Within rVV10, an arsenic-on-tellurium substitution (next to 3 Ta) in TaW$_{3}$Se$_{6}$Te$_{2}$ (P3m1) (substitution level 1/6) is found to have an energy of substitution of 0.47 eV.
A bismuth-on-tin substitution (site 2 of 4) in ordered SnS$_{1.5}$Te$_{0.5}$ (Pm) (substitution level 1/8) was studied in optB88-vdW (remark: doubtful: it includes the strain energy of another functional's geometry), where its energy of substitution equals 0.45 eV.
Within OFR2, Rb substituting for K in KBi2NbO6 (C2/c) (1 in 4) (remark: doubtful: it includes the strain energy of another functional's geometry) is found to have an energy of substitution of 0.11 eV.
Si substituting for As (site 1 of 3) in SbAs3Te6 (P21/m) (1 in 12) was studied in vdW-DF2 (remark: doubtful: it includes the strain energy of another functional's geometry), where its energy of substitution equals 0.54 eV.